La4N2Se2S (space group C2/m, no. 12), (010) slab, terminated by La4N2Se2S over La4N2Se2S, from the bulk band edges by DFT-r2SCAN => EA 2.48 eV
Ba(OH)I (space group Pnma), (001) surface, ending in I over H, from the bulk band edges by DFT-HSE06 => EA 1.47 eV
CuAg2PS4 (space group I-4, no. 82), (101) slab, terminated by half a layer of Ag over S, from the bulk band edges by DFT-HSE06 => EA 3.50 eV
La2MgIrO6 (space group P21/c), (11-3) surface, ending in O over 3 O, from the bulk band edges by DFT-HSE06 => EA 3.60 eV
calcium phosphide (Ca5P8) (space group C2/m, no. 12), (010) slab, terminated by Ca over Ca and 2 P, from the bulk band edges by DFT-HSE06 => EA 2.04 eV
magnesium nickel oxide (Mg2NiO3) (space group C2/m, no. 12), (131) slab, terminated by Mg2NiO3 over Mg2NiO3, from the bulk band edges by r²SCAN+U => EA 1.02 eV
indium aluminum arsenide (InAl2As3) (space group Cc, no. 9), (010) slab, terminated by InAlAs2 over As, from the bulk band edges by DFT-HSE06 => EA 3.58 eV
SrPO3F (space group P2_1/c, no. 14), (001) slab, terminated by O over OF, from the bulk band edges by DFT-r2SCAN => EA 1.25 eV